Computed values

- gaseous COI2, name: diiodooxocarbon: ωB97X-D3(BJ) R_C–O 1.171 Å, distance between the central C atom and a coordinating I atom 2.124 Å, angle subtended at C by two I atoms 113 deg, I–C–O angle 123 deg
- gaseous COBr, name: bromooxocarbon: ωB97X-D3(BJ) R_C–O 1.139 Å, R_C–Br 2.110 Å, Br–C–O angle 129 deg